DFT results

crystal, space group, experiment, theory, energy of formation [eV per atom]
arsenic dioxide (AsO2), #62, As2O4 (phase not stated): formation enthalpy = -189.7 kcal/mol (298 K), r2SCAN+rVV10, -1.28